DFT results

VNaO₂F₂ (space group P2₁), missing fluorine atom, 2a site at (0.36, 0.5, 0.24) by r2SCAN with HSE06 band edges (remark: further charges may be stable) -> no. of unpaired e⁻ (charge +1) 0.00, no. of unpaired e⁻ (charge 0) 1